First-principles data

| Formula | Space group | Case | Theory | Remark | Result |
|---|---|---|---|---|---|
| O out-diffusion at the Si-terminated C54-TiSi2(111) surface | - | axes a < b < c, the most weakly bound atom of an adsorbed layer of 4.4 O atoms/nm² (3 per cell), with the others left on the surface, from its most stable site up to 2.15 Å deep to that on the surface | BEEF-vdW + harmonic transition-state theory on rescaled rev-vdW-DF2 geometries and vibrations | not checked against measurements; the clean surface is partly reconstructed; metastable, as a structure with a displaced host atom lies lower | common logarithm of the first-order rate constant (s⁻¹) at 200 °C 11.8; common logarithm of the first-order rate constant (s⁻¹) at 300 °C 12.0; common logarithm of the first-order rate constant (s⁻¹) at 400 °C 12.2 |
| amorphous InGaZnO_x (In/Ga/Zn molar ratio 3/1/1) | - | In atom (with a share of the trapped electrons; neighbours O at 2.10, 2.16, 2.27 and 2.47 Å; nearest metal Zn at 2.61 Å; 3.24 Å from the defect) at interstitial H (charge -1; as a hydroxyl; nearest metals In at 2.7 Å, In at 2.8 Å, In at 2.9 Å, In at 3.0 Å and Zn at 3.1 Å) | HSE06 on r2SCAN geometries | such values missed their lab check, which had only other elements; a learned potential made the glass; metals trap two of the electrons, and in HSE06 such forms are almost never as stable as charge +1; includes a lasting rearrangement of the glass | C_Q(¹¹⁵In) -428 MHz; quadrupole asymmetry parameter η 0.17 |
| polar orthorhombic (Pca21) ZrO2 with Al on 18.8% of the cation sites and compensating vacancies on 4.69% of the O sites | - | at zero stress, single quasirandom Zr26Al6O61 supercell without domain walls, tensor axes: 1 long axis, 3 along P (P = 0 in fluorite) | HSE06 hybrid DFT | not checked against measurements; the polar phase is strongly distorted | elastic stiffness constant C44 49 GPa; elastic stiffness constant C55 51 GPa; elastic stiffness constant C66 79 GPa |
| polar orthorhombic (Pca21) ZrO2 with B on 6.25% of the cation sites and compensating vacancies on 1.56% of the O sites | - | stress-free, one quasi-random Zr30B2O63 cell, single domain, axis 1 the long one and 3 along the polarization as counted from fluorite | r2SCAN meta-GGA | not checked against measurements | piezoelectric stress constant e33 -0.54 C m⁻²; piezoelectric stress constant e31 -1.24 C m⁻²; piezoelectric stress constant e32 -1.36 C m⁻²; piezoelectric stress constant e15 -0.21 C m⁻²; piezoelectric stress constant e24 0.64 C m⁻² |
| fluorinated α-Al2O3(0001) with 15.3 F/nm² | - | reaction Al* + 3 F* + SiBr4(g) → Al vacancy + AlF2Br(g) + SiFBr3(g) at a top Al atom (originally bonded to 3 O and 3 F), 1.37 nm² surface cell | ωB97M-V//r2SCAN+rVV10 | r2SCAN+rVV10 missed its lab check on which materials etch | overall reaction energy per atom removed 4.35 eV |
| gaseous 1,3-C4H6 | - | name: 1,3-butadiene | ωB97X-D3(BJ) | - | Hirshfeld (stockholder) charge of each CH2 group 0.01 e; Hirshfeld (stockholder) charge of each CH group -0.01 e |
| diamond cubic Si | Fd-3m, no. 227 | C interstitial defect next to a C interstitial defect, charge -1, C2h symmetry, local vibrational mode: the 4th highest of 5 | r2SCAN meta-GGA | - | ν_harm 712 cm^-1; harmonic vibrational frequency with carbon-13 substituted for both of the defect's carbon-12 atoms 693 cm^-1; harmonic LVM frequency ω with one ³⁰Si instead of ²⁸Si at a distance of 1.81 Å from the defect C atom 708 cm^-1 |
| transition state 3 in the aqueous-phase Si–Ge scission of the SiGe model cluster SiH2(OH)-GeH3 by HF | - | 3 further explicit waters, etchant at 1 mol/L, associative path; at this point: 2 H transfers | ωB97M-V/SMD//B3LYP-D4 | - | IAO atomic charge at the Si centre 1.42 e; IAO charge q(Ge) of the leaving atom -0.14 e |
| OH-terminated amorphous SiO2 (4.1 OH nm⁻²) | - | reaction O-[C3H9Si]* + MoOCl4 → O-MoOCl3* + [C3H9Si]Cl at a full inhibitor layer of (dimethylamino)trimethylsilane (bound by SiMe3(NMe2) + H* → SiC3H9* + C2H7N; 2.8 per nm²), less one molecule per cell,, 1.45 nm² supercell, gas pressure 10 Pa | transition-state theory on rev-vdW-DF2//r2SCAN+rVV10 | not checked against measurements; from a constrained structure, not a true saddle; one patch of a glass that a learned potential made; the slab has a lower form; with estimated vibrations | log10 of the forward rate constant from the adsorbed state (s⁻¹) at 400 °C -2.3 |
| amorphous InGaZnO_x (In/Ga/Zn molar ratio 1/1/4) | - | Ga atom (bonded to 4 O; 3.26 Å from the defect) at interstitial H (charge -1; as H on metal; nearest metals In at 1.8 Å, Ga at 2.4 Å, Zn at 2.6 Å, Zn at 2.7 Å and Ga at 3.3 Å) | HSE06 on r2SCAN geometries | such values missed their lab check; a learned potential made the glass; usually not the lowest form at this charge | ⁷¹Ga quadrupole coupling C_Q (eQV_zz/h) 14.2 MHz |
| bare Mo(110) surface | - | reaction Ru(EtCp)2 → Ru(EtCp)* + EtCp* (Ru(EtCp)2 = bis(ethylcyclopentadienyl)ruthenium) at a full inhibitor layer of ethanol (bound by EtOH → C2H5O* + ½ H2; 5.9 per nm²), less one molecule per cell,, 1.54 nm² supercell | r2SCAN+rVV10 | not checked against measurements; a spectator ligand has slipped on or left its metal; from a constrained structure, not a true saddle; the reference layer relaxed to a lower form; the top may be a constrained point on the way into the layer | apparent barrier (transition state vs. separated reactants) 1.70 eV; E_TS − E_IS, with the adsorbed state as initial state (IS) 2.43 eV; increase in TS energy caused by the inhibitor, relative to the uninhibited surface, each at its best site 4.18 eV |
| SiHCH3* fragmentation step giving CH3* + SiH* on an Cu(111) slab | - | - | r2SCAN+rVV10//rev-vdW-DF2 | not checked against measurements | surface reaction energy ΔE, each adsorbate in its own cell 0.77 eV |